Simulation summary

r2SCAN meta-GGA predicts that La₃Lu₂Ga₃O₁₂ (lanthanum lutetium gallium garnet) (Ia3̄d) has a modulus of rigidity (G) of 68 GPa and a Young's modulus of 177 GPa.

r2SCAN meta-GGA gives KHf₈C₂N₈ (Pm) (no spin) a formation enthalpy of -1.63 eV atom⁻¹.